{"compound": "CdSnO2", "space_group": "P4mm", "method": "PBE+D3(BJ)", "calculated density [g cm⁻³]": 6.415, "average nearest-neighbor distance [Å]": 2.221, "a [Å]": 3.968, "length of lattice vector c [Å]": 4.326, "Cd-site bond length averaged over the 4 nearest neighbours [Å]": 2.243}